| formula | space group | theory | result |
|---|---|---|---|
| NbMoRhPt | Pmmm | r²SCAN | platinum 5d occupation number per atom 8.7; Pt 5d-band center vs. EF (occupied states) -4.28 eV |
| Rb3Y2InS6 | C2/m | r2SCAN+rVV10 | rubidium 4p occupation number per atom 6.0; centre of gravity of the occupied Rb 4p states with respect to the top of the valence band -10.12 eV; yttrium 4d occupation number per atom 1.7; indium 5s occupation number per atom 0.9; centre of gravity of the occupied In 5s states with respect to the top of the valence band -5.26 eV; indium 5p occupation number per atom 1.5 |
| filled β-Mn-type Mo3Pd2N | - | r²SCAN | molybdenum 4d occupation number per atom 5.0; Mo 4d-band center vs. EF (occupied states) -2.85 eV; palladium 4d occupation number per atom 9.1; Pd 4d-band center vs. EF (occupied states) -3.76 eV; nitrogen 2p occupation number per atom 4.0; N 2p-band center vs. EF (occupied states) -6.13 eV |
| CsK2RuCl8 | P2/m | r2SCAN+rVV10 | chlorine 3p occupation number per atom 5.4; Cl 3p-band center vs. EF (occupied states) -2.53 eV |
| wurtzite magnesium sulfide | - | r²SCAN | sulfur 3p occupation number per atom 5.5; centre of gravity of the occupied S 3p states with respect to the top of the valence band -1.34 eV |
| Hf2P | Pnnm | r²SCAN | hafnium 5d occupation number per atom 3.1; Hf 5d-band center vs. EF (occupied states) -2.30 eV; phosphorus 3p occupation number per atom 3.7; P 3p-band center vs. EF (occupied states) -4.33 eV |
| InUCl4 | C2/c | r2SCAN+U | chlorine 3p occupation number per atom 5.4; centre of gravity of the occupied Cl 3p states with respect to the top of the valence band -4.13 eV |
| Rb2PbPuO6 | R-3m | r²SCAN | plutonium 6d occupation number per atom 1.7; centre of gravity of the occupied Pu 6d states with respect to the top of the valence band -3.43 eV; plutonium 5f occupation number per atom 4.8; centre of gravity of the occupied Pu 5f states with respect to the top of the valence band -2.19 eV; oxygen 2p occupation number per atom 4.7; centre of gravity of the occupied O 2p states with respect to the top of the valence band -2.32 eV |
| Sc5Se2 | C2/c | r²SCAN | scandium 3d occupation number per atom 1.9; Sc 3d-band center vs. EF (occupied states) -1.34 eV; selenium 4p occupation number per atom 4.7; Se 4p-band center vs. EF (occupied states) -5.22 eV |
| MgFeGe2O6 | P21/c | r2SCAN+U | iron 3d occupation number per atom 6.2; centre of gravity of the occupied Fe 3d states with respect to the top of the valence band -3.25 eV; germanium 4s occupation number per atom 0.5; centre of gravity of the occupied Ge 4s states with respect to the top of the valence band -9.43 eV; germanium 4p occupation number per atom 1.0; centre of gravity of the occupied Ge 4p states with respect to the top of the valence band -6.31 eV |
| Ca4Ta6O19 | I23 | r²SCAN | tantalum 5d occupation number per atom 2.3; centre of gravity of the occupied Ta 5d states with respect to the top of the valence band -3.90 eV; oxygen 2p occupation number per atom 5.0; centre of gravity of the occupied O 2p states with respect to the top of the valence band -2.18 eV |
| Rh2PdIn3 | P-3m1 | r²SCAN | indium 5p occupation number per atom 2.0; In 5p-band center vs. EF (occupied states) -4.14 eV |
| Sr2Mg6Si3 | P-62m | r²SCAN | silicon 3p occupation number per atom 4.3; Si 3p-band center vs. EF (occupied states) -2.03 eV |
| LuVO3 | Pnma | r2SCAN+U | oxygen 2p occupation number per atom 5.0; centre of gravity of the occupied O 2p states with respect to the top of the valence band -4.48 eV |
| Sc6Sb2AsSe3 | C2/m | r²SCAN | scandium 3d occupation number per atom 1.9; Sc 3d-band center vs. EF (occupied states) -3.04 eV; antimony 5s occupation number per atom 1.6; Sb 5s-band center vs. EF (occupied states) -10.04 eV; antimony 5p occupation number per atom 4.0; Sb 5p-band center vs. EF (occupied states) -3.05 eV |
| TiNi7Sb2As2 | I4/mmm | r²SCAN | antimony 5p occupation number per atom 3.3; Sb 5p-band center vs. EF (occupied states) -3.80 eV; arsenic 4s occupation number per atom 1.7; As 4s-band center vs. EF (occupied states) -11.61 eV; arsenic 4p occupation number per atom 3.7; As 4p-band center vs. EF (occupied states) -3.96 eV |
| Ca8P5Br | I-4 | r²SCAN | phosphorus 3p occupation number per atom 5.0; centre of gravity of the occupied P 3p states with respect to the top of the valence band -1.33 eV; bromine 4p occupation number per atom 5.7; centre of gravity of the occupied Br 4p states with respect to the top of the valence band -5.33 eV |
| RbCdIn6 | P4/mmm | r²SCAN | rubidium 4p occupation number per atom 6.0; Rb 4p-band center vs. EF (occupied states) -12.27 eV; cadmium 4d occupation number per atom 9.9; Cd 4d-band center vs. EF (occupied states) -9.40 eV; indium 5s occupation number per atom 1.2; In 5s-band center vs. EF (occupied states) -5.40 eV |
| Sc6AuP2Se3 | C2/m | r²SCAN | selenium 4p occupation number per atom 4.8; Se 4p-band center vs. EF (occupied states) -4.65 eV |
| CuC5O2N2H3Br | Pmc2_1 | r2SCAN+rVV10 | nitrogen 2p occupation number per atom 3.3; N 2p-band center vs. EF (occupied states) -5.91 eV; hydrogen 1s occupation number per atom 0.6; H 1s-band center vs. EF (occupied states) -7.22 eV; bromine 4p occupation number per atom 5.6; Br 4p-band center vs. EF (occupied states) -2.13 eV |
| Ba3MgGa4 | Pmmn | r²SCAN | barium 5p occupation number per atom 6.0; Ba 5p-band center vs. EF (occupied states) -14.33 eV; gallium 4s occupation number per atom 1.4; Ga 4s-band center vs. EF (occupied states) -5.75 eV; gallium 4p occupation number per atom 2.8; Ga 4p-band center vs. EF (occupied states) -1.95 eV |
| Cs3AuGe4 | Pmmn | r²SCAN | cesium 5p occupation number per atom 6.0; centre of gravity of the occupied Cs 5p states with respect to the top of the valence band -9.60 eV; gold 5d occupation number per atom 9.7; centre of gravity of the occupied Au 5d states with respect to the top of the valence band -3.95 eV; germanium 4s occupation number per atom 1.6; centre of gravity of the occupied Ge 4s states with respect to the top of the valence band -7.08 eV |
| La3NiGa3Sn2 | P-62m | r²SCAN | gallium 4s occupation number per atom 1.2; Ga 4s-band center vs. EF (occupied states) -6.14 eV; gallium 4p occupation number per atom 2.0; Ga 4p-band center vs. EF (occupied states) -2.82 eV; tin 5s occupation number per atom 1.3; Sn 5s-band center vs. EF (occupied states) -7.23 eV |
| Cs3NaZn2H8 | P-3m1 | r²SCAN | cesium 5p occupation number per atom 6.0; centre of gravity of the occupied Cs 5p states with respect to the top of the valence band -7.43 eV; zinc 3d occupation number per atom 10; centre of gravity of the occupied Zn 3d states with respect to the top of the valence band -4.84 eV; hydrogen 1s occupation number per atom 1.6; centre of gravity of the occupied H 1s states with respect to the top of the valence band -1.23 eV |